Calculations on Pb3STeSe (C2, No. 5) with PET-MAD-S 1.6 (machine-learned potential) yield a mixing energy relative to Pb3SSe2 and Pb3STe2 in the C2/m structure of 11.73 meV per atom.
Calculations on Pb6S2TeSe3 (C2) with DFT-r2SCAN yield a mixing energy relative to Pb3SSe2 and Pb3STe2 in the C2/m structure of 6.340 meV per atom.